Computed values

| Formula | System | Functional | Remark | Result |
|---|---|---|---|---|
| gaseous NiCl2(PH3) | name: dichloro(phosphine)nickel | G0W0@ωB97X-D3(BJ)//ωB97X-D3(BJ) | not checked against measurements | binding energy of occupied level 25 (counted from the highest, with levels of like energy grouped) 22.8 eV; binding energy of occupied level 26 (counted from the highest, with levels of like energy grouped) 23.9 eV |
| gaseous ZrCl4(thf) | name: tetrachloro(tetrahydrofuran)zirconium | G0W0@ωB97X-D3(BJ)//ωB97X-D3(BJ) | not checked against measurements | binding energy of occupied level 25 (counted from the highest, with levels of like energy grouped) 33.1 eV; binding energy of occupied level 26 (counted from the highest, with levels of like energy grouped) 38.4 eV |
| gaseous Cu(acac)2 | name: bis(acetylacetonato)copper | G0W0@ωB97X-D3(BJ)//ωB97X-D3(BJ) | not checked against measurements | binding energy of occupied level 25 (counted from the highest, with levels of like energy grouped) 13.5 eV; binding energy of occupied level 26 (counted from the highest, with levels of like energy grouped) 13.5 eV; binding energy of occupied level 27 (counted from the highest, with levels of like energy grouped) 13.6 eV; binding energy of occupied level 28 (counted from the highest, with levels of like energy grouped) 13.7 eV; binding energy of occupied level 29 (counted from the highest, with levels of like energy grouped) 14.2 eV; binding energy of occupied level 30 (counted from the highest, with levels of like energy grouped) 14.2 eV |
| gaseous MoCl5(OMe2) | name: pentachloro(dimethyl ether)molybdenum | G0W0@ωB97X-D3(BJ)//ωB97X-D3(BJ) | not checked against measurements | binding energy of occupied level 25 (counted from the highest, with levels of like energy grouped) 33.4 eV |
| gaseous Rh(hfac) | name: (hexafluoroacetylacetonato)rhodium | G0W0@ωB97X-D3(BJ)//ωB97X-D3(BJ) | not checked against measurements; a ground state's spin is unsure | binding energy of occupied level 25 (counted from the highest, with levels of like energy grouped) 20.8 eV; binding energy of occupied level 26 (counted from the highest, with levels of like energy grouped) 21.9 eV; binding energy of occupied level 27 (counted from the highest, with levels of like energy grouped) 23.6 eV; binding energy of occupied level 28 (counted from the highest, with levels of like energy grouped) 24.5 eV; binding energy of occupied level 29 (counted from the highest, with levels of like energy grouped) 25.4 eV; binding energy of occupied level 30 (counted from the highest, with levels of like energy grouped) 32.5 eV |
| gaseous SiF3(iPr-amd) | name: (N,N'-diisopropylacetamidinato)trifluorosilane | G0W0@ωB97X-D3(BJ)//ωB97X-D3(BJ) | - | binding energy of occupied level 25 (counted from the highest, with levels of like energy grouped) 19.5 eV |
| gaseous CoCp(CO)(NH3) | name: ammine(carbonyl)(cyclopentadienyl)cobalt | G0W0@ωB97X-D3(BJ)//ωB97X-D3(BJ) | not checked against measurements; a ground state's spin is unsure | binding energy of occupied level 25 (counted from the highest, with levels of like energy grouped) 26.2 eV; binding energy of occupied level 26 (counted from the highest, with levels of like energy grouped) 28.8 eV; binding energy of occupied level 27 (counted from the highest, with levels of like energy grouped) 33.9 eV |
| gaseous Hf(NMe2)3(OAc) | name: (acetato)tris(dimethylamido)hafnium | G0W0@ωB97X-D3(BJ)//ωB97X-D3(BJ) | not checked against measurements | binding energy of occupied level 25 (counted from the highest, with levels of like energy grouped) 33.3 eV |